| crystal | space group | functional | result | measured |
|---|---|---|---|---|
| Hg₂BiCl₅ | Pmc2₁ | r2SCAN | electronic contribution to the dielectric constant 4.24; minimum optical phonon frequency at q = 0 -22 1/cm; wavenumber of the highest vibrational mode at the Brillouin zone center with TO–LO splitting 299 1/cm | - |
| HoAl3(BO3)4 | R32 | r2SCAN | electronic contribution to the dielectric constant 3.08; minimum optical phonon frequency at q = 0 72 1/cm; wavenumber of the highest vibrational mode at the Brillouin zone center with TO–LO splitting 1468 1/cm; mean wavenumber of the polar vibrational modes 128 1/cm | - |
| ThS₂O₈ | P4/nnc | r2SCAN | electronic contribution to the dielectric constant 2.78; minimum optical phonon frequency at q = 0 81 1/cm; wavenumber of the highest vibrational mode at the Brillouin zone center with TO–LO splitting 1266 1/cm | - |
| ZrCaNa₂F₈ | I4̄ | r2SCAN | electronic contribution to the dielectric constant 2.16; frequency of the lowest-lying optical mode 32 1/cm; maximum vibrational wavenumber 530 1/cm | - |
| NbO₂Cl | Pnma | PBE+D3 | electronic contribution to the dielectric constant 4.23; minimum optical phonon frequency at q = 0 18 1/cm; wavenumber of the highest vibrational mode at the Brillouin zone center with TO–LO splitting 917 1/cm; total width Δω of the hyperbolic spectral ranges 585 1/cm; lowest IR-active phonon frequency 129 1/cm | - |
| Au₂BaP₄ | Fddd | r2SCAN | electronic contribution to the dielectric constant 11.91 | - |
| LiH2PO4 | Cc | r2SCAN | electronic contribution to the dielectric constant 2.31; minimum optical phonon frequency at q = 0 110 1/cm; wavenumber of the highest vibrational mode at the Brillouin zone center with TO–LO splitting 3575 1/cm | - |
| TiK₂S₃ | C2/c | r2SCAN | electronic contribution to the dielectric constant 4.84 | - |
| Zn₂MgP₂ | P3̄m1 | r2SCAN | electronic contribution to the dielectric constant 10.59; minimum optical phonon frequency at q = 0 99 1/cm; wavenumber of the highest vibrational mode at the Brillouin zone center with TO–LO splitting 345 1/cm; mean wavenumber of the polar vibrational modes 194 1/cm | - |
| NbS₂ICl | C2/m | r2SCAN | electronic contribution to the dielectric constant 6.05 | - |
| ZnCuP | F4̄3m | HSE06 | electronic contribution to the dielectric constant 14.98; minimum optical phonon frequency at q = 0 112 1/cm; wavenumber of the highest vibrational mode at the Brillouin zone center with TO–LO splitting 289 1/cm | - |
| h-BN | - | r2SCAN | electronic contribution to the dielectric constant 3.88 | electronic permittivity = 4.95 (hexagonal, in the basal plane, 300 K) |